Calculated properties

r2SCAN + spin-orbit coupling gives LiSSbSe in Cc a VB spin splitting of 210 meV and a conduction-band spin splitting Δ_c of 280 meV. r2SCAN + spin-orbit coupling gives C13H8Br3NO in P-1 a VB spin splitting of 0.00 meV, a VB spin-splitting coefficient α of 0.00 eV Å, a conduction-band spin splitting Δ_c of 0.00 meV and a spin-splitting parameter α of the conduction band of 0.00 eV Å. r2SCAN + spin-orbit coupling predicts that CaGa2O4 in Pbcm has a VB spin splitting of 0.00 meV, a VB spin-splitting coefficient α of 0.00 eV Å, a conduction-band spin splitting Δ_c of 0.00 meV and a spin-splitting parameter α of the conduction band of 0.00 eV Å. r2SCAN + spin-orbit coupling predicts that Cs3Mg2CdCl9 in P-3m1 has a VB spin splitting of 0.00 meV, a VB spin-splitting coefficient α of 0.00 eV Å, a conduction-band spin splitting Δ_c of 0.00 meV and a spin-splitting parameter α of the conduction band of 0.00 eV Å. r2SCAN + spin-orbit coupling gives Li3Se8Y3Zr in R-3m a VB spin splitting of 0.00 meV, a VB spin-splitting coefficient α of 0.00 eV Å, a conduction-band spin splitting Δ_c of 0.00 meV and a spin-splitting parameter α of the conduction band of 0.00 eV Å. r2SCAN + spin-orbit coupling predicts that AsCsKNa in P-3m1 has a VB spin splitting of 0.00 meV, a VB spin-splitting coefficient α of 0.00 eV Å, a conduction-band spin splitting Δ_c of 0.00 meV and a spin-splitting parameter α of the conduction band of 0.00 eV Å. r2SCAN + spin-orbit coupling gives Ag3P4S12Tl5 in C2/c a VB spin splitting of 0.00 meV, a VB spin-splitting coefficient α of 0.00 eV Å, a conduction-band spin splitting Δ_c of 0.00 meV and a spin-splitting parameter α of the conduction band of 0.00 eV Å. r2SCAN + spin-orbit coupling predicts that Br6CsK3Tl2 in C2/m has a VB spin splitting of 0.00 meV, a VB spin-splitting coefficient α of 0.00 eV Å, a conduction-band spin splitting Δ_c of 0.00 meV and a spin-splitting parameter α of the conduction band of 0.00 eV Å. r2SCAN + spin-orbit coupling predicts that C3H12Li2N6O7S in C2/c has a VB spin splitting of 0.00 meV, a VB spin-splitting coefficient α of 0.00 eV Å, a conduction-band spin splitting Δ_c of 0.00 meV and a spin-splitting parameter α of the conduction band of 0.00 eV Å. r2SCAN + spin-orbit coupling gives C10H14O5 in P-1 a VB spin splitting of 0.00 meV, a VB spin-splitting coefficient α of 0.00 eV Å, a conduction-band spin splitting Δ_c of 0.00 meV and a spin-splitting parameter α of the conduction band of 0.00 eV Å. r2SCAN + spin-orbit coupling gives C7H7Cl2N in P21/c a VB spin splitting of 0.00 meV, a VB spin-splitting coefficient α of 0.00 eV Å, a conduction-band spin splitting Δ_c of 0.00 meV and a spin-splitting parameter α of the conduction band of 0.00 eV Å. r2SCAN + spin-orbit coupling gives Br8Cs3PbTl3 in R-3m a VB spin splitting of 0.00 meV, a VB spin-splitting coefficient α of 0.00 eV Å, a conduction-band spin splitting Δ_c of 0.00 meV and a spin-splitting parameter α of the conduction band of 0.00 eV Å. r2SCAN + spin-orbit coupling gives BBaBiS4 in C2/m a VB spin splitting of 0.00 meV, a VB spin-splitting coefficient α of 0.00 eV Å, a conduction-band spin splitting Δ_c of 0.00 meV and a spin-splitting parameter α of the conduction band of 0.00 eV Å. r2SCAN + spin-orbit coupling gives C3CoN3Sr3 in P63/m a VB spin splitting of 0.00 meV, a VB spin-splitting coefficient α of 0.00 eV Å, a conduction-band spin splitting Δ_c of 0.00 meV and a spin-splitting parameter α of the conduction band of 0.00 eV Å. r2SCAN + spin-orbit coupling predicts that ClLaO4Te in C2/m has a VB spin splitting of 0.00 meV, a VB spin-splitting coefficient α of 0.00 eV Å, a conduction-band spin splitting Δ_c of 0.00 meV and a spin-splitting parameter α of the conduction band of 0.00 eV Å. r2SCAN + spin-orbit coupling gives Co2MgS4 in Fd-3m a VB spin splitting of 0.00 meV, a VB spin-splitting coefficient α of 0.00 eV Å, a conduction-band spin splitting Δ_c of 0.00 meV and a spin-splitting parameter α of the conduction band of 0.00 eV Å.